DFT results

Q: What does HSE give for the vacancy–lanthanum complex (V(O)–La(Hf)) in ferroelectric orthorhombic HfO2?
A: The net spin moment (charge +2) is 1 μB, the net spin moment (charge +1) is 0 μB, the net spin moment (charge 0) is 1 μB, the net spin moment (charge -1) is 0 μB and the net spin moment (charge -3) is 0 μB.

Q: What does HSE give for Al on Ga's site next to O on N's site in wurtzite GaN (P63mc)?
A: The net spin moment (charge +1) is 0 μB.

Q: What does HSE give for Mg on Al's site next to Mg on Al's site in theta-Al2O3 (C2/m)?
A: The net spin moment (charge +1) is 3 μB, the net spin moment (charge 0) is 2 μB, the net spin moment (charge -1) is 1 μB and the net spin moment (charge -2) is 0 μB.

Task: estimate the HSE result for the hydrogen–beryllium complex (H(i)–Be(In)) in zinc-blende InP.
Answer: net spin moment (charge 0) 0 μB